{"compound": "cubic K₂Pt (110) on cubic barium stannate (110)", "method": "r²SCAN+rVV10 with HSE06 band edges", "valence band offset Ev(K₂Pt) − Ev(BaSnO₃) [eV]": 1.55, "conduction band offset Ec(K₂Pt) − Ec(BaSnO₃) [eV]": 0.786}
{"compound": "hexagonal scandium diboride (0001) on top of orthorhombic copper germanium telluride (101)", "method": "r²SCAN+rVV10", "interfacial work of separation [J m-2]": 2.39, "shortest interfacial contact distance [Å]": 2.63, "work function difference (ScB₂ minus Cu₂GeTe₃) [eV]": -0.584}
{"compound": "ferroelectric orthorhombic hafnium oxide (100) on top of scheelite zirconium germanate (001)", "method": "r²SCAN+rVV10", "interfacial work of separation [J m-2]": 3.17, "shortest interfacial contact distance [Å]": 2.14, "interface dipole [eV]": 0.447}
{"compound": "Pbam Pb3O4(100) on Fm-3m SrF2(110), fit 3", "method": "r²SCAN+rVV10 with HSE06 band edges", "valence band offset Ev(Pb₃O₄) − Ev(SrF₂) [eV]": 3.86, "conduction band offset Ec(Pb₃O₄) − Ec(SrF₂) [eV]": -3.47}
{"compound": "trigonal SrMg₂N₂ (101̄1) on PuBr3-type dysprosium chloride (010)", "method": "r²SCAN+rVV10 with HSE06 band edges", "remark": "4f levels left out", "valence band offset Ev(SrMg₂N₂) − Ev(DyCl₃) [eV]": 3.92, "conduction band offset Ec(SrMg₂N₂) − Ec(DyCl₃) [eV]": 2.08}
{"compound": "B32 LiGa (110) on top of rhombohedral germanium telluride (112̄0)", "method": "r²SCAN+rVV10", "shortest interfacial contact distance [Å]": 2.66, "interface dipole [eV]": -0.122}
{"compound": "cubic LaZn (100) on top of fcc copper (100), lattice match 3", "method": "r²SCAN+rVV10", "interfacial work of separation [J m-2]": 3.06, "shortest interfacial contact distance [Å]": 2.42, "work function difference (LaZn minus Cu) [eV]": -0.521}
{"compound": "β-(Al₀.₁₂₅Ga₀.₈₇₅)₂O₃/β-AlGaO₃ heterostructure on a (001) β-AlGaO₃ substrate", "method": "a dielectric-dependent hybrid with spin–orbit coupling", "conduction band offset Ec(β-AlGaO3) − Ec(β-(Al0.125Ga0.875)2O3) [eV]": 0.786, "computed bandgap of β-(Al0.125Ga0.875)2O3 [eV]": 5.45, "computed bandgap of β-AlGaO₃ [eV]": 6.35}
{"compound": "film of Al₃Ca on amorphous zirconia", "method": "DFT (r2SCAN)", "remark": "a learned potential made the glass", "workfunction of the detached gate metal [eV]": 2.89, "rigid work of separation [J m-2]": 1.94}
{"compound": "half-Heusler LiAlSi (110) on cubic cesium bromide (110)", "method": "r²SCAN+rVV10 with HSE06 band edges", "valence band offset Ev(LiAlSi) − Ev(CsBr) [eV]": 3.46, "conduction band offset Ec(LiAlSi) − Ec(CsBr) [eV]": -1.64}
{"compound": "Im-3m Nb(111) on Fm-3m Na2Se(111)", "method": "r²SCAN+rVV10", "remark": "this method failed a lab check: work of separation", "interfacial work of separation [J m-2]": 1.32}
{"compound": "cubic magnesium silicide (111) on top of cubic barium oxide (100)", "method": "r²SCAN+rVV10", "interfacial work of separation [J m-2]": 0.988, "shortest interfacial contact distance [Å]": 1.95, "interface dipole [eV]": 2.28}
{"compound": "orthorhombic RbO (001) on top of tetragonal K₂MgH₄ (001)", "method": "r²SCAN+rVV10", "interfacial work of separation [J m-2]": 0.129, "shortest interfacial contact distance [Å]": 2.83, "interface dipole [eV]": 0.319}
{"compound": "hexagonal molybdenum diselenide (0001) on tetragonal Sr₄P₂O (001)", "method": "r²SCAN+rVV10 with HSE06 band edges", "valence band offset Ev(MoSe₂) − Ev(Sr₄P₂O) [eV]": -0.594, "conduction band offset Ec(MoSe₂) − Ec(Sr₄P₂O) [eV]": -1.10}
{"compound": "B1 thorium monoselenide (100) on top of full-Heusler Co₂MnSn (100)", "method": "r²SCAN+rVV10", "interfacial work of separation [J m-2]": 2.22, "shortest interfacial contact distance [Å]": 2.76, "work function difference (ThSe minus Co₂MnSn) [eV]": -1.62}
{"compound": "rhombohedral indium fluoride (011̄2) on hexagonal tungsten diselenide (0001)", "method": "r²SCAN+rVV10 with HSE06 band edges", "valence band offset Ev(InF₃) − Ev(WSe₂) [eV]": -5.41, "conduction band offset Ec(InF₃) − Ec(WSe₂) [eV]": -0.386}
{"compound": "R-3m Sr3V2O8(01-12) on Fd-3m Si(110)", "method": "r²SCAN+rVV10", "interfacial work of separation [J m-2]": 1.36, "shortest interfacial contact distance [Å]": 1.75, "interface dipole [eV]": -2.25}
{"compound": "Pm-3m ErMg(110) on Ama2 Sr2GeSe4(010), fit 2", "method": "r²SCAN+rVV10", "remark": "this method failed a lab check: work of separation", "interfacial work of separation [J m-2]": 1.70}
{"compound": "rhombohedral zinc hexafluorostannate (011̄2) on top of orthorhombic perovskite yttrium scandate (110)", "method": "r²SCAN+rVV10", "interfacial work of separation [J m-2]": 1.56, "shortest interfacial contact distance [Å]": 1.93, "interface dipole [eV]": 2.90}
{"compound": "Sc₃Ga₄", "space_group": "Immm, #71", "method": "DFT (r2SCAN)", "modulus of rigidity [GPa]": 55, "tensile modulus [GPa]": 135}
{"compound": "I41/amd Sn(100) on Pmc21 AlInN2(100) [wurtzite (11-20)]", "method": "r²SCAN+rVV10", "shortest interfacial contact distance [Å]": 2.19, "interface dipole [eV]": 0.615}
{"compound": "ZnSTe (50% Te)/zinc telluride heterostructure on a (001) InP substrate", "method": "HSE06 with spin–orbit coupling", "conduction band offset Ec(ZnTe) − Ec(ZnS₀.₅Te₀.₅) [eV]": 0.477, "valence band offset Ev(ZnS₀.₅Te₀.₅) − Ev(ZnTe) [eV]": -0.528, "computed bandgap of ZnS₀.₅Te₀.₅ [eV]": 2.07, "computed bandgap of ZnTe [eV]": 2.02}
{"compound": "R-3c PrAlO3(10-14) on I-42d CuGaS2(110), fit 2", "method": "r²SCAN+rVV10", "interfacial work of separation [J m-2]": 0.740, "shortest interfacial contact distance [Å]": 1.94, "interface dipole [eV]": -1.07}
{"compound": "film of palladium (111) on calcium titanate (001) (orthorhombic perovskite structure)", "method": "r²SCAN+rVV10", "interface distance d_int [Å]": 1.94}
{"compound": "film of platinum (111) on yttrium disilicate (110) (thortveitite structure)", "method": "r²SCAN+rVV10 with HSE06 band edges", "Schottky barrier height for electrons [eV]": 3.19}
{"compound": "body-centered cubic sodium (110) on top of hexagonal Pt₂B (0001), lattice match 4", "method": "r²SCAN+rVV10", "interfacial work of separation [J m-2]": 1.91, "shortest interfacial contact distance [Å]": 2.76, "work function difference (Na minus Pt₂B) [eV]": -2.46}
{"compound": "CaBiO2I", "space_group": "I4mm", "method": "r²SCAN+rVV10", "mass density [g/cc]": 6.44, "ΔE vs. competing phases [meV atom⁻¹]": 11, "crystal binding energy relative to isolated atoms [eV atom⁻¹]": 4.42}
{"compound": "P-3m1 CaMg2Sb2(0001) on Cmce BaB2Se6(001)", "method": "r²SCAN+rVV10", "interfacial work of separation [J m-2]": 0.456, "shortest interfacial contact distance [Å]": 2.71, "interface dipole [eV]": -0.548}
{"compound": "film of CoZn on amorphous hafnium oxide", "method": "DFT (r2SCAN)", "remark": "a learned potential made the glass", "workfunction of the detached gate metal [eV]": 4.09, "rigid work of separation [J m-2]": 1.04}
{"compound": "Pm-3m RuAl(100) on R-3m Ba2PCl(10-14)", "method": "r²SCAN+rVV10", "remark": "this method failed a lab check: work of separation", "interfacial work of separation [J m-2]": 2.30}
{"compound": "film of Mn₃Hf on amorphous silica", "method": "DFT (r2SCAN)", "remark": "a learned potential made the glass", "effective work function [eV]": 3.94, "workfunction of the detached gate metal [eV]": 3.59, "rigid work of separation [J m-2]": 2.48}
{"compound": "C2/m NbAs2(001) on Ia-3 Mg3P2(110)", "method": "r²SCAN+rVV10", "remark": "this method failed a lab check: work of separation", "interfacial work of separation [J m-2]": 1.72}